crystal, case, method, remark, result
otherwise H-covered Si(001)-2×1 with unrebonded SB steps, "reaction CH3* + H* → CH4(g) (recombinative desorption) at two neighbouring atoms of a step's edge (Si-CH3 and Si-H), 4.73 nm² cell", rev-vdW-DF2//r2SCAN+rVV10, "r2SCAN+rVV10 missed its lab check on barriers; a spin crossing wasn't calculated; a state with two lone dangling bonds may have a lower, spin-polarized form; its electronic state is in doubt", activation energy of the reverse reaction starting from the adsorbed products 1.00 eV
MgO(100) (clean surface), "surface O atom (bonded to H and 5 Mg; donating an H bond to Br; 0.1 Å above the adsorbate-free surface's top heavy atom) beside reacted HBr (split into Br (on Mg) and H (on O)), at a coverage of 0.71/nm²", r2SCAN ΔSCF on r2SCAN+rVV10 geometries, "its lab check passed, but had no case like this; other products may be lower", "O 1s BE (vs. E_vac of the adsorbate-free surface, one-point calibration to experiment) 535.99 eV; O 1s relative binding energy (substrate line set to zero) 2.12 eV; O 1s XPS shift due to initial-state effects, measured from the substrate's own peak 1.80 eV; final-state term of ΔEB(O 1s) relative to the substrate peak 0.32 eV"